Computed values

reaction Ru(EtCp)2* → Ru(cyclo[C(CHCH3)CHCHCHCH])(EtCp)* + H* on Ru(10-11); harmonic transition-state theory on RPBE//rev-vdW-DF2 (remark: an adsorbate's ring lies on the surface, and has nearly left its metal); log10 of the backward rate constant in s⁻¹ (300 °C, per site at unit coverages) -6.1